Computed values

Within r2SCAN+rVV10, a 6-cation-layer (01-11) free-standing slab of La2O3 in the hexagonal P-3m1 phase (hkl for a 3.9 × 3.9 × 6.1 Å cell, 2×1 in-plane cell, +3 NH3 per face per 55 Å²) (remark: not checked against measurements) is found to have a surface stress along the cell's 7.86 Å edge (positive if tensile) of 1.85 N/m, a surface stress perpendicular to the cell's 7.86 Å edge (positive if tensile) of 0.84 N/m and a magnitude of the shear surface stress along the cell's 7.86 Å edge of 0.12 N/m.